When BiMg<sub>2</sub>AlMo<sub>6</sub>O<sub>24</sub> in Pc is calculated with r²SCAN, the shear modulus is 25 GPa and the Young's modulus is 57 GPa.

When TiRhZn in P-3m1 is calculated with r²SCAN, the shear modulus is 51 GPa and the Young's modulus is 139 GPa.